polar o-HfO<sub>2</sub> with 12.5% of the cations replaced by La and 3.12% of the O sites left vacant as compensation, epitaxial constraint: polar phase (111), biaxial strain +2%, orientation of lowest energy for this phase, 1 SQS, Hf<sub>28</sub>La<sub>4</sub>O<sub>62</sub>; DFT (PBEsol) (remark: not checked against measurements; the best-oriented polar phase is strongly distorted); energy relative to the monoclinic film -4.3 meV per formula unit
polar o-Hf<sub>0.5</sub>Zr<sub>0.5</sub>O<sub>2</sub> with 12.5% of the cations replaced by La and 3.12% of the O sites left vacant as compensation, epitaxial constraint: polar phase (001), biaxial strain -2%, orientation of lowest energy for this phase, 1 SQS, Hf<sub>14</sub>Zr<sub>14</sub>La<sub>4</sub>O<sub>62</sub>; r2SCAN+rVV10 (remark: not checked against measurements); energy relative to the monoclinic film -37.9 meV per formula unit